First-principles data

1. isolated Fe⁰–Tl⁰ atom pair, lowest electronic state found, relative to the separated-atom limit: scalar-relativistic PBE0 (remark: not checked against measurements; lacks spin-orbit coupling, which matters here) interatomic potential at 1.6 Å 14.74 eV, interatomic potential at 1.8 Å 5.759 eV, interatomic potential at 2 Å 1.591 eV, interatomic potential at 2.2 Å -0.238 eV, interatomic potential at 2.4 Å -0.964 eV
2. thermal ALD of CoAl on Al/Co-terminated CoAl(110) from CoH(PF3)4, then Al(CH3CH(CH2)CH3)3, doses: 10 Pa for 2 s then 100 Pa for 10 s, with 5 s purges: a mean-field microkinetic model on RPBE//rev-vdW-DF2 (worse than guessing on published processes) (remark: this model missed its lab check; growth from the precursor alone may be false; no growth of CoAl; that may be false, as this functional puts deposition too far uphill) net growth per cycle of aluminum at a deposition temperature of 100 °C 0.00 atoms/nm², net growth per cycle of cobalt at a deposition temperature of 100 °C 0.00 atoms/nm², net growth per cycle of aluminum at a deposition temperature of 200 °C 0.00 atoms/nm², net growth per cycle of cobalt at a deposition temperature of 200 °C 0.00 atoms/nm², net growth per cycle of aluminum at a deposition temperature of 300 °C 0.00 atoms/nm², net growth per cycle of cobalt at a deposition temperature of 300 °C 0.00 atoms/nm²
3. gas-phase dissociation Hf(NMe2)(OH)⁺ → Hf(NMe2)⁺ + OH: ωB97M-V//ωB97X-D3(BJ) (remark: not checked against measurements) 0 K dissociation energy 5.34 eV
4. AlN(10-10) with 1 ML NH₂ atop surface Al and 1 ML H atop surface N (one per site), band of the bend of NH bonded to three Al (the higher in wavenumber of 2 such; one mode per cell) at the reacting site after the step N-H* + MoO2Cl2 → N-MoO2Cl* + HCl, cell covering 0.9 square nanometres: r²SCAN+rVV10 (remark: not checked against measurements; the product may have lower forms) IR intensity per cell with the field normal to the surface 0.0 km/mol
5. amorphous mixed oxide of indium, gallium and zinc in the atomic proportions 1:2:1, O atom (neighbours Ga at 1.85 Å (which has 4 O), Ga at 1.85 Å (4 O), Ga at 2.04 Å (6 O); 2.68 Å from the defect) at an O vacancy (charge +2; the missing O was bonded to 2 In and 1 Ga; nearest metals In at 2.4 Å, Ga at 2.6 Å, Ga at 2.8 Å, In at 3.0 Å and Ga at 3.2 Å), spectral broadening 1 eV, measured ZnO peak used as the energy calibration standard: r²SCAN with half a core hole (remark: such values missed their lab check; a learned potential made the glass) oxygen K-edge photoabsorption onset (defined by σ reaching 0.25 Mb) 532.57 eV, centroid energy of the O K-edge absorption spectrum between 528 and 548 eV 539.18 eV, O K-edge XAS peak position (1st of 2 peaks) 535.8 eV, O K-edge absorption peak energy (2nd of 2 peaks) 543.0 eV
6. gas-phase dissociative electron attachment e⁻ + RuMeF3 → RuMeF2 + F⁻: PBE0-D3(BJ)//ωB97X-D3(BJ) (remark: not checked against measurements; a ground state's spin is unsure) 0 K thermochemical threshold energy -0.02 eV
7. β-silicon nitride, chromium on the silicon site (Cr_Si), most favourable atomic arrangement for each defect charge: r2SCAN meta-GGA (remark: not checked against measurements) defect relaxation volume for q = 0 4.8 Å³
8. the second intermediate in the aqueous cleavage of the Si-N bond of Si(OH)2-NH in the ring Si(OH)2NH(SiH2NH)3 (a cluster model of silicon nitride) by acid hydrolysis with H3O⁺, 3 further explicit waters, etchant at 1 mol/L, associative path; at this point: adduct: ωB97M-V/SMD//B3LYP-D4 Wiberg index of the scissile Si–N bond to the leaving group 0.33, IAO net charge q(Si) of the central atom 1.82 e, IAO charge on the leaving N -0.95 e
9. α-quartz SiO2 (P3221), interstitial H, net spin 0 μB at charge +1 and 1 μB at charge 0: HISS (remark: one charge is never the lowest (negative U); from an extrapolated curve; such values missed their lab check) structural relaxation energy of the q = 0 state from the atomic positions of the q = +1 state 4.12 eV
10. Rh(cyclo-CH₂CHCHCHCHCH)* → Rh* + cyclo-CH₂CHCHCHCHCH* on Rh(211): harmonic transition-state theory on RPBE//rev-vdW-DF2 decadic logarithm of the forward rate coefficient in s⁻¹ at 200 °C 6.4, decadic logarithm of the forward rate coefficient in s⁻¹ at 300 °C 7.5, decadic logarithm of the forward rate coefficient in s⁻¹ at 400 °C 8.3, base-10 logarithm of the per-site reverse rate constant in s⁻¹ at 300 °C and unit coverages 8.2
11. substitutional Na on the Ta site in amorphous Ru₅₀Ta₅₀, averaged over sites: RPBE on r²SCAN geometries (remark: the same calculation in r2SCAN missed its lab check; a learned potential made the glass; some hops differ from the host atom's; only 1 site gave a value; sites were chosen for an easy hop of the host's atom) vacancy-mechanism activation energy referenced to Ta self-diffusion, ΔE_m − E_b with E_b positive for attraction -1.09 eV
12. Zr(NMe2)4 adsorbed on bare NiSi(010), in the setting Pnma, whose b is the shortest axis, associative (non-dissociative) adsorption at 0.44 nm⁻²: rev-vdW-DF2 (remark: not checked against measurements; partly dissociated, with a bond stretched by over 18%; the thin slab distorts; the surface is metastable, as it has a lower form) adsorbate binding energy E_b (more negative = stronger binding) -3.33 eV
13. amorphous InGaZnO4 of low density (5.53 g/cm³), Ga atom (bonded to 5 O at 1.88 to 2.00 Å), defect-free, quenched sample 3: LAK on r²SCAN geometries (remark: such values missed their lab check; a learned potential made the glass; the sign means little, as η is near 1) quadrupole interaction constant C_Q of the ⁷¹Ga nucleus -10.5 MHz
14. the reaction Ti(NH2)Cl4* → Ti(NH2)Cl3* + Cl* on N/Ti-terminated TiN(100): optB88-vdW//rev-vdW-DF2 (remark: this method puts whole depositions too far uphill) ΔE_r (each adsorbed species calculated separately) -0.75 eV
15. zinc-blende GaAs (F-43m), Ti on Ga's site: DD-RSH-CAM (remark: this method missed its lab check) maximum stable charge state 1 e, lowest thermodynamically stable charge state -1 e
16. bare Pt(111) slab, tricarbonyl(trimethylenemethane)ruthenium adsorbed on a full inhibitor layer of acetylacetone (enol) (bound by Hacac → C5H7O2* + ½ H2; 2.4 per nm²), less one molecule per cell,, surface cell area 1.67 nm², p = 10 Pa: transition-state theory on optB88-vdW//r²SCAN+rVV10 (remark: not checked against measurements; with estimated vibrations) common logarithm of the fraction of sites occupied by the intact molecule at equilibrium at 250 °C, disregarding reactions 0.0